Computed values

Ru(0001), with a quarter layer of O in hcp hollows (2×2), C atom (bonded to 2 H and 2 C; one of 2 alike) of intact adsorbed 3-hexyne, coverage 0.99 per nm²
functional: r²SCAN+rVV10
C-H bond distance: 1.09 Å
d_min(C–C): 1.50 Å
upper end of the C–C bond-length range: 1.52 Å
height relative to the topmost heavy atom of the surface before adsorption: 1.8 Å

amorphous Al2O3 with 7.2 OH groups/nm², C atom (bonded to 2 H, N and C) of intact adsorbed HNEtMe, coverage 0.90 × 10¹⁴ cm⁻²
functional: r²SCAN+rVV10
remark: one small patch, and a learned potential made the glass; the surface is metastable, as it has a lower form
C-H bond distance: 1.09 Å
C-N bond distance: 1.49 Å
C-C bond distance: 1.52 Å
height relative to the topmost heavy atom of the surface before adsorption: 1.0 Å

hydroxylated monoclinic HfO2(001) surface (7.6 bridging OH/nm²), C atom (in C6H17HfN2O; bonded to 3 H and C; one of 2 alike) of the adsorbed product of the step O-Hf(NEtMe)3* + H2O → O-Hf(NEtMe)2(OH)* + HNEtMe (earlier: Hf(NEtMe)4 binds at O-H and loses NEtMe as HNEtMe), coverage 0.95 × 10¹⁴ cm⁻²
functional: r²SCAN+rVV10
remark: the product may have lower forms
C-H bond distance: 1.09 Å
C-C bond distance: 1.53 Å
height relative to the topmost heavy atom of the surface before adsorption: 2.6 Å

α-cristobalite SiO2 (101) with silanol number α_OH = 4.9 nm⁻² (single silanols), C atom (in C12H33N4Ti; bonded to 3 H and C; one of 4 alike) of reacted Ti(NEtMe)4 (turned into C12H33N4Ti (with H from the slab, on O)), coverage 0.61 × 10¹⁴ cm⁻²
functional: r²SCAN+rVV10
remark: other products may be lower
C-H bond distance: 1.09 Å
C-C bond distance: 1.53 Å
height relative to the topmost heavy atom of the surface before adsorption: 2.7 Å

(111)-oriented CoSi2 with a bare surface ending in the atomic planes Si, Co, Si, C atom (in C2H5Al; bonded to 2 H, C and Al) of reacted AlEt3 (split into C2H5Al (on Co and Si) and 2 × C2H5 (on Si)), coverage 0.91 × 10¹⁴ cm⁻²
functional: r²SCAN+rVV10
remark: other products may be lower
C-H bond distance: 1.10 Å
C-C bond distance: 1.53 Å
C-Al bond distance: 1.97 Å
height relative to the topmost heavy atom of the surface before adsorption: 3.1 Å

Si(100)-(2×1):H with H–Si–Si–H dimers, C atom (in C6H15O3Si; bonded to 3 H and C; one of 3 alike) of the adsorbed product of the step Si-H* + Si(OEt)4 → Si-Si(OEt)3* + EtOH, coverage 0.85 × 10¹⁴ cm⁻²
functional: r²SCAN+rVV10
remark: the product may have lower forms
C-H bond distance: 1.09 Å
C-C bond distance: 1.51 Å
height relative to the topmost heavy atom of the surface before adsorption: 4.3 Å

bare Mo(110) slab, C atom (bonded to H, N and C, and to Mo of the surface; one of 2 alike) of intact adsorbed pyrrole, coverage 0.89 × 10¹⁴ cm⁻²
functional: r²SCAN+rVV10
C-H bond distance: 1.09 Å
C-N bond distance: 1.47 Å
C-C bond distance: 1.48 Å
adsorbate–surface C–Mo bond length: 2.20 Å
height relative to the topmost heavy atom of the surface before adsorption: 2.1 Å

(2×2)-O_fcc/Ir(111) at θ_O = 0.25, C atom (bonded to 2 H, C and Al; one of 3 alike) of intact adsorbed AlEt3, coverage 0.98 × 10¹⁴ cm⁻²
functional: r²SCAN+rVV10
remark: at best metastable, as a reacted form is lower
C-H bond distance: 1.10 Å
C-C bond distance: 1.51 Å
C-Al bond distance: 2.00 Å
height relative to the topmost heavy atom of the surface before adsorption: 2.4 Å